We ran optB88-vdW on Nb2CuSb3 in No. 115 and found that its N(E) within ~0.2 eV of EF is 0.597 states/eV per atom, its polycrystalline shear modulus in the Voigt-Reuss-Hill approximation is 69.99 GPa, its polycrystalline Young's modulus (Hill) is 174.7 GPa, its C11 is 181.2 GPa, its C12 is 92.07 GPa and its C13 is 71.17 GPa.